{"compound": "C6H5O2N", "space_group": "P-1, triclinic", "method": "r²SCAN+rVV10", "2p orbital population per C atom (occupied states)": 2.7, "carbon 2p band centre (filled states only, valence band top at zero) [eV]": -4.61, "1s orbital population per H atom (occupied states)": 0.7, "hydrogen 1s band centre (filled states only, valence band top at zero) [eV]": -5.58, "2p orbital population per O atom (occupied states)": 4.7, "oxygen 2p band centre (filled states only, valence band top at zero) [eV]": -3.00}
{"compound": "PdPt6Ag", "space_group": "Amm2, orthorhombic", "method": "r2SCAN", "4d orbital population per Pd atom (occupied states)": 9.3, "barycentre of the filled part of the Pd 4d band referenced to the Fermi energy [eV]": -2.58, "5d orbital population per Pt atom (occupied states)": 9.0, "barycentre of the filled part of the Pt 5d band referenced to the Fermi energy [eV]": -3.13, "4d orbital population per Ag atom (occupied states)": 9.8, "barycentre of the filled part of the Ag 4d band referenced to the Fermi energy [eV]": -4.26}
{"compound": "TaNi2Cu", "space_group": "Pmmn", "method": "r2SCAN", "5d orbital population per Ta atom (occupied states)": 4.2, "barycentre of the filled part of the Ta 5d band referenced to the Fermi energy [eV]": -3.28, "3d orbital population per Ni atom (occupied states)": 8.8, "barycentre of the filled part of the Ni 3d band referenced to the Fermi energy [eV]": -2.39, "3d orbital population per Cu atom (occupied states)": 9.6, "barycentre of the filled part of the Cu 3d band referenced to the Fermi energy [eV]": -3.75}
{"compound": "CuNiMnTe3", "space_group": "P2_1/m, monoclinic", "method": "r²SCAN+rVV10", "5s orbital population per Te atom (occupied states)": 1.9, "barycentre of the filled part of the Te 5s band referenced to the Fermi energy [eV]": -11.49, "5p orbital population per Te atom (occupied states)": 4.4, "barycentre of the filled part of the Te 5p band referenced to the Fermi energy [eV]": -3.15}
{"compound": "Li3HF2", "space_group": "P3m1, trigonal", "method": "r2SCAN", "1s orbital population per H atom (occupied states)": 1.6, "hydrogen 1s band centre (filled states only, valence band top at zero) [eV]": -0.76, "2p orbital population per F atom (occupied states)": 5.8, "fluorine 2p band centre (filled states only, valence band top at zero) [eV]": -3.88}
{"compound": "Cs2WCl2F4", "space_group": "C2/m, monoclinic", "method": "r²SCAN+U+rVV10", "2p orbital population per F atom (occupied states)": 5.6, "fluorine 2p band centre (filled states only, valence band top at zero) [eV]": -4.62}
{"compound": "TlBiTe2", "space_group": "R-3m", "method": "r²SCAN+rVV10", "6s orbital population per Tl atom (occupied states)": 1.9, "thallium 6s band centre (filled states only, valence band top at zero) [eV]": -5.07, "6p orbital population per Tl atom (occupied states)": 1.2, "6s orbital population per Bi atom (occupied states)": 2.0, "bismuth 6s band centre (filled states only, valence band top at zero) [eV]": -10.89, "6p orbital population per Bi atom (occupied states)": 2.6}
{"compound": "La2MoO6", "space_group": "C2/c, monoclinic", "method": "r2SCAN", "5d orbital population per La atom (occupied states)": 1.1, "lanthanum 5d band centre (filled states only, valence band top at zero) [eV]": -2.41, "4f orbital population per La atom (occupied states)": 0.2, "lanthanum 4f band centre (filled states only, valence band top at zero) [eV]": -1.35, "4d orbital population per Mo atom (occupied states)": 3.3, "molybdenum 4d band centre (filled states only, valence band top at zero) [eV]": -4.61}
{"compound": "Au8Ge2Bi", "space_group": "C2/m, monoclinic", "method": "r2SCAN", "6s orbital population per Bi atom (occupied states)": 2.0, "barycentre of the filled part of the Bi 6s band referenced to the Fermi energy [eV]": -11.09, "6p orbital population per Bi atom (occupied states)": 3.2, "barycentre of the filled part of the Bi 6p band referenced to the Fermi energy [eV]": -3.50}
{"compound": "Y6Si2TeS3", "space_group": "C2/m, monoclinic", "method": "r2SCAN", "4d orbital population per Y atom (occupied states)": 2.0, "3p orbital population per Si atom (occupied states)": 3.2, "barycentre of the filled part of the Si 3p band referenced to the Fermi energy [eV]": -1.81, "5s orbital population per Te atom (occupied states)": 1.6, "barycentre of the filled part of the Te 5s band referenced to the Fermi energy [eV]": -12.59, "5p orbital population per Te atom (occupied states)": 4.5}
{"compound": "finnemanite (Pb5As3O9Cl)", "method": "r2SCAN", "4p orbital population per As atom (occupied states)": 1.8, "arsenic 4p band centre (filled states only, valence band top at zero) [eV]": -3.54, "2p orbital population per O atom (occupied states)": 4.9, "oxygen 2p band centre (filled states only, valence band top at zero) [eV]": -2.76, "3p orbital population per Cl atom (occupied states)": 5.5, "chlorine 3p band centre (filled states only, valence band top at zero) [eV]": -2.04}
{"compound": "CaGa2Sb2O7", "space_group": "R32", "method": "r2SCAN", "4s orbital population per Ga atom (occupied states)": 0.5, "gallium 4s band centre (filled states only, valence band top at zero) [eV]": -5.83, "4p orbital population per Ga atom (occupied states)": 0.8, "gallium 4p band centre (filled states only, valence band top at zero) [eV]": -3.62, "5s orbital population per Sb atom (occupied states)": 1.4, "antimony 5s band centre (filled states only, valence band top at zero) [eV]": -5.82}